crystal  space group  case  functional  mean nearest-neighbour (NN) spacing [Å]  separation of the film's two opposite outermost atomic planes [Å]  smallest interatomic separation [Å]
In3 P2 Sb1  I-4m2, tetragonal  (100) surface, 6.5 Å slab  GGA-PBEsol  2.594  5.181  2.541